optB88-vdW predicts that BaAgAl3 (I4mm) has a near-Fermi-level density of states (DOS, window half-width ≈ 0.2 eV) of 0.457 states/eV per atom.

DFT (LDA) predicts that Te$_{2}$Se (No. 186) (at a pressure of 3 GPa) (remark: without LO-TO splitting) has a top zone-centre optical mode of 209 1/cm.

PET-OMat-S (machine-learned potential) gives HfTi2NbN4 (Pmm2) an enthalpy of formation of -1.5 eV atom⁻¹.

DFT (r2SCAN) predicts that HfTiCN (I41md) has a volume of 11 A^3/atom.

DFT (PBEsol) gives Ga3As2Sb (Pmn21) a volume of 25 A^3/atom.

DFT (r2SCAN) gives MgAuO$_{2}$ (No. 12) a hole conductivity effective mass (directional harmonic mean) of 0.553 m_e.

PET-OMat-S (machine-learned potential) gives LaNiCuSi (No. 187) a C$_{44}$ of 24.33 GPa, a Voigt-Reuss-Hill Poisson ratio ν$_{VRH}$ of 0.329, a longitudinal sound velocity v$_{l}$ (polycrystalline) of 4.650 km/s, a shear sound speed (polycrystalline) of 2.349 km/s and a Debye temperature from elastic wave velocities of 298.1 K.

DFT (r2SCAN) predicts that InGa2BP3Sb (Amm2) has a theoretical bandgap energy of 0.9 eV.

DFT (LDA) predicts that Cs$_{3}$AgTe (No. 176) (-0.5% [0001] uniaxial strain) (remark: doubtful) has a near-Fermi-level density of states (DOS, window half-width ≈ 0.2 eV) of 0.341 states/eV per atom.

SevenNet-0 (machine-learned potential) predicts that Zr2VCrGe2 (Immm) has a volume of 17 A^3/atom.

r²SCAN+D3(BJ) predicts that YScO$_{3}$ (No. 161) has a volume of 13 A^3/atom.

r²SCAN-L gives TiCu$_{3}$ (No. 225) a near-Fermi-level density of states (DOS, window half-width ≈ 0.2 eV) of 0.785 states/eV per atom and a mean magnitude of the group velocity on the Fermi surface of 3.252 10⁵ m/s.